First-principles data

Within r2SCAN+rVV10, Rb2KTe3 (Pbam) is found to have a density ρ of 4.35 g/cm3, an energy above the convex hull of competing phases of 31 meV/atom and an energy of cohesion of 2.68 eV/atom.
Within r²SCAN, TiCa2O3 (Immm) is found to have a density ρ of 3.67 g/cm3, an energy above the convex hull of competing phases of 82 meV/atom, an energy of cohesion of 5.89 eV/atom and a density of states at the Fermi energy of 0.10 per eV per atom.
Al2MgSiP4 (Cm) was studied in r²SCAN, where its density ρ equals 2.31 g/cm3, its energy above the convex hull of competing phases equals 7 meV/atom and its energy of cohesion equals 4.02 eV/atom.
Within r2SCAN+U, Ni2LiO4 (P4332) is found to have a density ρ of 4.82 g/cm3 and an energy above the convex hull of competing phases of -11 meV/atom.
Within r²SCAN, PtPdNd2O5 (P41) is found to have a density ρ of 9.12 g/cm3 and an energy above the convex hull of competing phases of -10 meV/atom.
CuRbTeS3 (P21/c) was studied in r2SCAN+rVV10, where its density ρ equals 4.13 g/cm3, its energy above the convex hull of competing phases equals 7 meV/atom and its energy of cohesion equals 3.32 eV/atom.
CoZrB4 (Cmmm) was studied in r²SCAN, where its density ρ equals 6.14 g/cm3, its energy above the convex hull of competing phases equals -12 meV/atom, its energy of cohesion equals 6.48 eV/atom and its density of states at the Fermi energy equals 0.33 per eV per atom.
Bi4GaIn3 (P-43m) was studied in r2SCAN+rVV10, where its density ρ equals 8.01 g/cm3, its energy above the convex hull of competing phases equals 85 meV/atom, its energy of cohesion equals 2.57 eV/atom and its density of states at the Fermi energy equals 0.56 per eV per atom.
BeCrNdB3 (Cmmm) was studied in r²SCAN, where its density ρ equals 5.75 g/cm3, its energy above the convex hull of competing phases equals 131 meV/atom and its density of states at the Fermi energy equals 0.07 per eV per atom.
Zn4SnS6 (C222) was studied in r²SCAN, where its density ρ equals 4.04 g/cm3, its energy above the convex hull of competing phases equals 29 meV/atom and its energy of cohesion equals 3.26 eV/atom.
Within r²SCAN, Zn2Co2ErC (P4/mmm) is found to have a density ρ of 9.02 g/cm3, an energy above the convex hull of competing phases of 89 meV/atom and a density of states at the Fermi energy of 0.29 per eV per atom.
Within r²SCAN, MnCdS2 (P3m1) is found to have a density ρ of 4.10 g/cm3, an energy above the convex hull of competing phases of 16 meV/atom and an energy of cohesion of 3.49 eV/atom.
Within r²SCAN, Sn3Ir2Ni (P-6m2) is found to have a density ρ of 12.43 g/cm3, an energy above the convex hull of competing phases of 210 meV/atom, an energy of cohesion of 4.83 eV/atom and a density of states at the Fermi energy of 0.51 per eV per atom.
RbO2 (I4/mmm) was studied in r2SCAN+rVV10, where its density ρ equals 3.37 g/cm3, its energy above the convex hull of competing phases equals 18 meV/atom, its energy of cohesion equals 3.15 eV/atom and its density of states at the Fermi energy equals 0.44 per eV per atom. Experiment gives RbO2 (tetragonal, I4/mmm) a density of 3 g/cm³ (298 K).
ScMgRuH6 (F-43m) was studied in r²SCAN, where its density ρ equals 3.98 g/cm3, its energy of cohesion equals 3.33 eV/atom and its density of states at the Fermi energy equals 0.317 per eV per atom.
Sc5O4 (I4/m) was studied in r²SCAN, where its density ρ equals 4.30 g/cm3 and its density of states at the Fermi energy equals 0.462 per eV per atom.
Zr3HfMg2N6 (C2) was studied in GGA-PBEsol, where its density ρ equals 7.13 g/cm3, its energy above the convex hull of competing phases equals 36 meV/atom and its density of states at the Fermi energy equals 0.22 per eV per atom.
Within r²SCAN, Nb3VNi2 (Fmm2) is found to have a density ρ of 8.27 g/cm3, an energy above the convex hull of competing phases of 61 meV/atom, an energy of cohesion of 5.66 eV/atom and a density of states at the Fermi energy of 1.00 per eV per atom.
Zn8Si18O47B2 (C2) was studied in r²SCAN, where its density ρ equals 2.88 g/cm3 and its energy above the convex hull of competing phases equals 32 meV/atom.
Within r²SCAN, GaLaO (Cmcm) is found to have a density ρ of 5.78 g/cm3, an energy above the convex hull of competing phases of 79 meV/atom, an energy of cohesion of 5.47 eV/atom and a density of states at the Fermi energy of 0.23 per eV per atom.
Within LDA, Be4FeB (R3m) is found to have a density ρ of 4.00 g/cm3 and a density of states at the Fermi energy of 0.62 per eV per atom.
Within GGA-PBEsol, W2Re4CN (P-6m2) is found to have a density ρ of 19.03 g/cm3, an energy above the convex hull of competing phases of 14 meV/atom and a density of states at the Fermi energy of 0.43 per eV per atom.
Ti2W3Re2Os (R-3m) was studied in r²SCAN, where its density ρ equals 16.52 g/cm3, its energy above the convex hull of competing phases equals 59 meV/atom, its energy of cohesion equals 7.36 eV/atom and its density of states at the Fermi energy equals 0.33 per eV per atom.
Within GGA-PBEsol, TaTiB2 (Pmc21) is found to have a density ρ of 9.69 g/cm3, an energy above the convex hull of competing phases of -14 meV/atom and a density of states at the Fermi energy of 0.33 per eV per atom.
Within r2SCAN+rVV10, MgSiN2 (P41212) is found to have a density ρ of 3.09 g/cm3, an energy above the convex hull of competing phases of 28 meV/atom and an energy of cohesion of 5.45 eV/atom. In the lab, MgSiN2 (Pna21) shows a density of 3.12 g/cm³ (X-ray density, X-ray powder diffraction).
Within r2SCAN+U+rVV10, Ni3Ca2O8 (C2/m) is found to have a density ρ of 4.49 g/cm3 and an energy above the convex hull of competing phases of 35 meV/atom.
Within r2SCAN+rVV10, Cu2BaKSb2 (P4mm) is found to have a density ρ of 5.60 g/cm3, an energy above the convex hull of competing phases of 116 meV/atom, an energy of cohesion of 3.33 eV/atom and a density of states at the Fermi energy of 0.50 per eV per atom.
Ag2GeCl6 (P-31m) was studied in r2SCAN+rVV10, where its density ρ equals 4.20 g/cm3, its energy above the convex hull of competing phases equals 126 meV/atom and its energy of cohesion equals 2.84 eV/atom.
Within r2SCAN+rVV10, Sn3InGeTe5 (R3m) is found to have a density ρ of 6.53 g/cm3, an energy above the convex hull of competing phases of 44 meV/atom, an energy of cohesion of 3.20 eV/atom and a density of states at the Fermi energy of 0.28 per eV per atom.
Within r2SCAN+rVV10, V3TaO10 (P4/n) is found to have a density ρ of 4.81 g/cm3, an energy above the convex hull of competing phases of 25 meV/atom and an energy of cohesion of 6.33 eV/atom.
BaReOs3Si4 (P21/m) was studied in r²SCAN, where its density ρ equals 11.27 g/cm3, its energy above the convex hull of competing phases equals 209 meV/atom, its energy of cohesion equals 6.10 eV/atom and its density of states at the Fermi energy equals 0.42 per eV per atom.
Within r²SCAN, AlTi3Nb2N3 (P4/mmm) is found to have a density ρ of 6.00 g/cm3, an energy above the convex hull of competing phases of 64 meV/atom, an energy of cohesion of 6.33 eV/atom and a density of states at the Fermi energy of 0.49 per eV per atom.